Simulation summary

Task: estimate the PW91 result for SnPbGe2 (P-4m2) (-1.5% biaxial strain in the (110) plane).
Answer: strain energy Es 2.745 meV atom⁻¹ and average in-plane stress (tensile positive) -0.952 GPa